Computed values

formula  space group  case  functional  remark  result  observed
BiSbSeTe2  R3m  isolated sheet, 1L nanosheet  PBE+D3(BJ)  doubtful  electron affinity 4.40 eV  -
TlNaF2(11-20) surface  R-3m  thickness t = 7.0 Å  DFT-LDA  -  electron affinity 2.22 eV  -
SnPtS4  P2/m  isolated sheet, 2L  HSE06@PBE  -  electron affinity 4.63 eV  -
ordered MgGe0.5Si0.5N2  P21  -  r2SCAN meta-GGA  -  me* 0.32 m₀  -
InCu3O2(0001) surface  R-3m  thickness t = 6.5 Å  DFT (PBEsol)  -  electron affinity 3.97 eV  -
HfWN2  P-6m2  C substituting for N, 1 in 18  WC  doubtful: it includes the strain energy of another functional's geometry  ΔE_sub 1.05 eV  -
CrNbSe4  P2/m  -  rev-vdW-DF2  -  magnetic moment 0.40 μB/atom  -
ordered Mo0.5W0.5Si2  Cmmm  -  DFT (PBEsol)  -  cell length a 4.522 Å; lattice constant b 7.822 Å; lattice parameter c 4.524 Å  -
hafnium(IV) oxide (HfO2)  -  film, in (100) orientation,, ~9 Å thick, outermost Hf replaced by Zr  DFT-LDA  -  electron affinity 2.31 eV  -
V2WTi  Fm-3m  -  DFT (PBE)  -  volume per atom 14.9 Å^3/atom  -
ordered PbS0.5Se0.5(11-20) surface  R-3m  thickness t = 8.5 Å  DFT (PBEsol)  -  electron affinity 3.54 eV  -
ordered KTa0.5Nb0.5O3  Amm2  -  HSE06@PBE  -  calculated widest DOS gap near the Fermi level EF 3.688 eV; calculated energy gap between occupied and unoccupied states 3.688 eV  KTa0.5Nb0.5O3 (alloy): band gap 3.6 eV
MgZrN2  R-3m  substitutional aluminum impurity at the magnesium site, 1 out of 7  DFT (PBE)  -  calculated widest DOS gap near the Fermi level EF 0.965 eV; calculated energy gap between occupied and unoccupied states 0.000 eV  -
silicon(IV) oxide (SiO2)  I41/amd  neutral silicon monovacancy, Si-rich environment, 30 atoms per supercell  MACE-MPA-0+D3(BJ) (machine-learned potential)  -  defect formation energy 13.60 eV  -
LaSc7  P-6m2  -  PET-OMat-S (machine-learned potential)  -  bulk modulus B 47 GPa  -
LuZrAu4(100) surface  C2/m  thickness t = 8.9 Å  DFT (PBE)  -  workfunction 4.85 eV  -